First-principles data

[PBE] Ba2Fe4P3Br3 [Amm2, no. 38], under uniaxial strain of +3% in the [100] direction: magnetic moment = 0.9 Bohr magnetons per atom
[r²SCAN+D4] CuZnO2 [P3m1], +1.12% shear strain between [1-100] and [0001]: near-Fermi-level density of states (DOS, window half-width ≈ 0.4 eV) = 0.684 states/eV per atom
[PBEsol] Ga3AlAs4 [P1], Cm order with 42% unlike pairs: relative energy E_rel (reference: Pm ordering) = -0.091 meV atom⁻¹
[MACE-MPA-0 (machine-learned potential)] Ti2AuCuSi4 [P-4m2, no. 115]: mean atomic volume = 15 Å³/atom